| Crystal | Symmetry | Theory | Remark | Result |
|---|---|---|---|---|
| CaCdVO4 | Cm | PBEsol | - | lowest q = 0 optical phonon frequency ν_opt (minus sign if imaginary) -93.63 cm⁻¹ |
| MnCo5 | P-62m | MEAM (force field) | without LO-TO splitting | maximum zone-center phonon frequency (no LO-TO splitting) 266 cm⁻¹ |